Computed values

Task: estimate the r²SCAN result for a neutral Pt vacancy (next to 4 Ni and 8 Pt) in Pt6PdNi in P4/mmm (32-atom cell, from the pure elements) (remark: doubtful: the cells may be in different spin or electronic states, so their differences needn't come from the stated change).
Answer: defect formation energy 0.9 eV

Task: estimate the GGA-PBEsol result for an Auᵢ× center in AcAsAuH in P3m1 (32-atom cell, from the pure elements).
Answer: defect formation energy 2.1 eV

Task: estimate the HSE06 result for a Liᵢ× center in AuI₄K₅ in I4/mmm (30-atom cell, from the pure elements) (remark: doubtful: it includes the strain energy of another functional's geometry).
Answer: defect formation energy 1.2 eV

Task: estimate the r2SCAN+SOC result for a V_Pt× center in ordered W₀.₅Mo₀.₅Pt in P4/mmm (32-atom cell, from the pure elements) (remark: doubtful: it includes the strain energy of another functional's geometry).
Answer: defect formation energy 2.9 eV

Q: What does GGA-PBEsol give for a V_Ba× center (site 2 of 3) in Ba₃MgNbO₉Ta in P3m1 (30-atom cell, from the pure elements)?
A: The defect formation energy is 9.2 eV.

Task: estimate the r²SCAN result for a V_Zn× center (5-fold site) in Ca₂Ga₄SiZn₃ in P-4m2 (30-atom cell, from the pure elements).
Answer: defect formation energy 0.9 eV

Task: estimate the vdW-DF-C09 result for a Cd_Te× center (site 4 of 6) in ordered CdSe₀.₂₅Te₀.₇₅ in Pm (32-atom cell, from the pure elements) (remark: doubtful: it includes the strain energy of another functional's geometry).
Answer: defect formation energy 2.7 eV

Q: What does r²SCAN give for a Caᵢ× center in Bi₂CaO₆Zr in R3 (30-atom cell, from the pure elements)?
A: The defect formation energy is -0.2 eV.